Simulation summary

crystal & case & method & remark & log10 of the net rate per site in s⁻¹ at 250 °C, for this reaction in the absence of competing ones & log10 of the net rate per site in s⁻¹ at 400 °C, for this reaction in the absence of competing ones & log10 of the net rate per site in s⁻¹ at 550 °C, for this reaction in the absence of competing ones \\
\hline
amorphous SiO₂ with 4.1 OH per 100 Å² of surface & reaction O-H* + MoO2Cl2 → O-MoO2Cl* + HCl at a full inhibitor layer of butanoic acid (bound by nPrCOOH + OH* → C4H7O2* + H2O; 3.4 per nm²), 1.45 nm² slab cell, gas phase at 10 Pa & transition-state theory on ωB97M-V//r2SCAN+rVV10 & not checked against measurements; an unconfirmed saddle; one patch of a glass that a learned potential made; the separated products may be too high; the slab has a lower form; with estimated vibrations & -8.1 & -6.5 & -5.4 \\